formula  symmetry  system  method  remark  result
Ca2AlNbO6  Fm-3m  -  DFT (r2SCAN)  -  mean electron mass 0.87 m_e
ScIn2N3  Cmc21  -  AK13  -  hole mass (harmonic mean over directions) 0.863 m_e
Y2LuAlO  P4/mmm, tetragonal  at 15 GPa  MACE-MPA-0 (machine-learned potential)  without LO-TO splitting  top optical phonon 486 cm-1
SrTaIr2Al  I-4m2, tetragonal  -  hybrid DFT (HSE06)  doubtful: it includes the strain energy of another functional's geometry  energy of formation -0.65 eV/atom
PdAuIn  Imma, orthorhombic  -  DFT (PBEsol)  -  density of states within about 0.2 eV of the Fermi level 0.252 states/eV per atom; shear modulus (Hill average) 42.55 GPa; Young's modulus (Hill average) 113.3 GPa; Poisson's ratio (Hill average) 0.332; longitudinal speed of sound in a polycrystal 3.853 km/s; transverse speed of sound in a polycrystal 1.933 km/s
Zn3In2Se6  R3, rhombohedral  -  PET-OMat-S+D3(BJ) (machine-learned potential)  -  energy of formation -0.59 eV/atom
TiNbMo6  P4/mmm, tetragonal  -  PET-OMat-S (machine-learned potential)  -  lowest optical phonon at the zone centre (negative if imaginary) 144.7 cm⁻¹
In3GaPSb3  Pm, monoclinic  -  DFT (PBEsol)  -  volume 30.7 Å³/atom
TaO  R-3m, rhombohedral  at 16 GPa  DFT (r2SCAN)  -  lowest optical phonon at the zone centre (negative if imaginary) 250.4 cm⁻¹
Ba6In2ON  Fm-3m, cubic  -  DFT (PBEsol)  -  bulk modulus 36 GPa
SrMg2AsP  P-3m1  2 + 2 superlattice  PBEsol+D3  -  mean electron mass 0.37 m_e
CuMgBi  C2/m  -  DFT (PBEsol)  -  lowest optical phonon at the zone centre (negative if imaginary) 35.69 cm⁻¹